low-density non-crystalline InGaZnO$_{4}$ (mass density 4.75 g/cm³), Ga atom (bonded to 4 O; 3.25 Å from the defect) at interstitial H (charge -1; as a hydroxyl; nearest metals Ga at 2.4 Å, Zn at 2.6 Å, In at 2.6 Å, Ga at 3.0 Å and Ga at 3.1 Å) / HSE06 on r2SCAN geometries (remark: such values missed their lab check; a learned potential made the glass; metals trap two of the electrons, and in HSE06 such forms are almost never as stable as charge +1; includes a lasting rearrangement of the glass) / quadrupole interaction constant C_Q of the ⁷¹Ga nucleus 29.3 MHz